Cu$_2$Pd$_3$ (R$\bar{3}$m) (constrained to the Ni$_3$Cu$_2$ lattice) was studied in DFT (PBEsol), where its average nearest-neighbor distance equals 2.389 Å and its average of the 12 shortest interatomic distances from the Pd site equals 2.512 Å.